DFT results

PBEsol ΔSCF on r2SCAN+rVV10 geometries predicts that a C atom (bonded to 3 H and N; C-N 1.45 Å; one of 3 alike) of intact adsorbed Al(NMe2)3 on Ru(0001)-(2×2) with 0.25 ML of O in hcp sites (θ = 0.99 nm⁻²) (remark: not checked against measurements) has a core-level C 1s binding-energy shift (relative to C bonded to 3 H and N in gaseous Al(NMe2)3, after adding the adsorbate-free surface's work function) of -0.45 eV.

HSE06 ΔSCF on r2SCAN+rVV10 geometries gives a C atom (bonded to 2 H, N and C) of intact adsorbed AlH3(NEtMe2) on α-cristobalite SiO2(101) with 4.9 single silanols per nm² (coverage 0.61 per nm²) (remark: not checked against measurements) a core-level C 1s binding-energy shift (relative to C bonded to 2 H, N and C in gaseous AlH3(NEtMe2)) of -0.42 eV.

PBEsol ΔSCF on r2SCAN+rVV10 geometries predicts that a C atom (in C5H13AlO; bonded to 3 H and Al; one of 2 alike) of reacted AlMe2(OiPr) (turned into C5H13AlFO (with F from the slab, on Si)) on Si(100)-(2×1), with one F on each dimer atom (coverage 0.85 per nm²) (remark: not checked against measurements; other products may be lower) has a ΔEB(C 1s) relative to gaseous Me2AlOiPr (reference C bound to 3 H and Al) of -0.81 eV.

PBEsol ΔSCF on r2SCAN+rVV10 geometries predicts that a C atom (in C3H5O; bonded to 3 H and C) of reacted EtCOOH (split into C3H5O (on Ir and O) and OH (on Ir)) on O-covered Ir(111) (0.25 ML, fcc sites, 2×2) (θ = 0.98 nm⁻²) (remark: not checked against measurements; other products may be lower; the hole is probably overscreened in this small cell) has a ΔEB(C 1s) relative to C bonded to 3 H and C in C2H5COOH(g), after adding the adsorbate-free surface's work function Φ of -0.81 eV.

r2SCAN ΔSCF on r2SCAN+rVV10 geometries gives a C atom (bonded to 3 H and Hf) of intact adsorbed HfCp2Me2 on Mo(110), with half a layer of O in threefold hollows (2×1) (coverage 0.89 per nm²) (remark: not checked against measurements; at best metastable, as a reacted form is lower; the hole is probably overscreened in this small cell) a core-level C 1s binding-energy shift (relative to C bonded to 3 H and Hf in gaseous HfCp2Me2, after adding the adsorbate-free surface's work function) of 0.32 eV and a final-state (screening) part of the C 1s shift (relative to C bonded to 3 H and Hf in gaseous HfCp2Me2, after adding the adsorbate-free surface's work function) of -1.50 eV.

PBEsol ΔSCF on HSE06 geometries predicts that a C atom (bonded to 4 Si at 1.88 to 2.02 Å; 2.0 Å from the defect's centre; 1.2 Å into the 4H-SiC from the interface at the Si face (0001) of 4H-SiC) at a Si dangling bond (backed by three C) (charge -1; 0.4 Å into the 4H-SiC from the interface at the Si face (0001) of 4H-SiC) in a stack of SiO2 on the polar faces of 4H-SiC (model 3) (remark: atoms' shifts narrowly missed their lab check; one small model of the interface) has a C 1s binding energy shift with respect to the same atom without the defect of -0.89 eV, a C 1s initial-state shift referenced to the same atom without the defect of -0.77 eV and a core-hole screening contribution to the C 1s shift with respect to the same atom in the absence of the defect of -0.12 eV.

HSE06 ΔSCF on r2SCAN+rVV10 geometries predicts that a C atom (in C9H17N2Zr; bonded to 3 H and N; one of 4 alike) of the adsorbed product of the step O-H* + ZrCp(NMe2)3 → O-Zr(C5H5)(NMe2)2* + HNMe2 on hydroxyl-covered (0001) face of alpha-Al2O3 bearing 15.3 bridged OH groups per square nanometre (θ = 0.73 nm⁻²) (remark: not checked against measurements; the product may have lower forms) has a C 1s CLS w.r.t. C coordinated to 3 H and 1 N in the free CpZr(NMe2)3 molecule of -1.52 eV.

r2SCAN ΔSCF on r2SCAN+rVV10 geometries predicts that a C atom (bonded to O and Co) of intact adsorbed CoCp(CO)2 on hydroxylated (-111) face of monoclinic-phase HfO2 bearing 2.3 terminal and 2.3 bridging OH groups per square nanometer (θ = 0.76 nm⁻²) (remark: not checked against measurements; a bond of the surface opens; less sure, as electrons probably drifted into a level that the hole pulls down) has a core-level C 1s binding-energy shift (relative to C bonded to O and Co in gaseous CoCp(CO)2) of -1.25 eV and a final-state (screening) part of the C 1s shift (relative to C bonded to O and Co in gaseous CoCp(CO)2) of -1.58 eV.